| crystal | symmetry | case | experiment | method | remark | calculated direct band gap [eV] |
|---|---|---|---|---|---|---|
| Y2ScN3 | P-3m1 | (11-20) surface, 6.7 Å film | - | hybrid DFT (HSE06) | - | 1.916 |
| B1 SrS | - | (001)-oriented surface, 17.9 Å thick film | bulk SrS (NaCl type, Fm-3m): smallest direct gap = 4.83 eV (single crystal, 2 K, direct gap at X point) | hybrid DFT (HSE06) | - | 3.495 |
| Ge3Si | P21/m | - | - | GW (G0W0 from r2SCAN) | - | 0.889 |
| CaZrO3 | - | (010) surface slab, around 10 Å in thickness, indices relative to the ordered structure's axes, outermost Ca exchanged for Sr | - | hybrid DFT (HSE06) | - | 2.171 |
| monoclinic CsAg3Se2 | C2/m, #12 | (100)-oriented surface, 15.2 Å thick film | - | hybrid DFT (HSE06) | - | 0.987 |
| CaRhSb2 | R3m | (11-20) surface, 8.5 Å film | - | r2SCAN+rVV10 | doubtful: the gap is so narrow that the bands may be crossed or inverted | 0.335 |
| tetragonal Mg3ZnO4 | P4/nmm, #129 | (100)-oriented surface, 4.5 Å thick film | - | DFT (r2SCAN) | - | 0.816 |
| CdHg4S5 | Cm | (010) surface, 8.3 Å film | - | hybrid DFT (HSE06) | - | 1.679 |
| rhombohedral Bi2S3 | R-3c, #167 | (0001)-oriented surface, 12.4 Å thick film | Bi2S3 (Pnma): smallest direct gap = 1.7 eV (electrodeposited film) | WC | - | 1.329 |
| tetragonal Zn3Se2Te | I-4m2, #119 | (100)-oriented surface, 4.1 Å thick film | - | DFT-PBEsol | - | 2.064 |
| La2PbI2 | R-3m | - | - | r2SCAN+D3(BJ) | - | 0.666 |
| hexagonal Cs2AgAuTe2 | P-6m2, #187 | (11-20)-oriented surface, 4.7 Å thick film | - | hybrid DFT (HSE06) | - | 2.554 |
| orthorhombic KTlCu2Cl4 | I222, #23 | (100)-oriented surface, 11.0 Å thick film | - | hybrid DFT (HSE06) | - | 3.860 |
| rhombohedral LiF2H | R-3m, #166 | (10-10)-oriented surface, 5.2 Å thick film | - | hybrid DFT (HSE06) | - | 8.323 |
| orthorhombic Ge2STe | Pmc2_1, #26 | - | - | DFT (LDA) | - | 0.803 |
| rocksalt LiI | - | - | band gap = 6.1 eV (rock salt, mostly low-temperature values) | evGW0@r2SCAN | - | 6.495 |